## Sc2ZrN3 in Immm, (001) surface, 9.5 Å film
DFT-r2SCAN results
surface energy γ: 2.79 J/m2

## InGaSSe in R3m, Co substituting for In (next to 1 Ga and 3 S), 25% Co
HSE06+D3(BJ) results
calculated largest E_g near the Fermi energy: 0.543 eV
calculated gap between the highest occupied and lowest unoccupied levels: 0.543 eV
total magnetization of the cell: 2 μB
maximum local spin moment: 2.060 μB